Task: estimate the RPBE+D4 result for diffusion of the interstitial H along the coincidence interface of Pnma NiSi(010) with two sheets of graphene (matched at 4:21 surface cells, rotated by 12.6°, graphene strained by 2.4% and 1%) (remark: the same calculation in r2SCAN missed its lab check; an idealized interface).
Answer: defect segregation energy with respect to bulk NiSi (negative = bound) -1.37 eV

Task: estimate the GGA-PBEsol result for diffusion of the pair of substitutional W and a vacancy on Ni sites along the (011) twin boundary in MnP-type NiSi (remark: not checked against measurements).
Answer: defect segregation energy with respect to bulk NiSi (negative = bound) -0.52 eV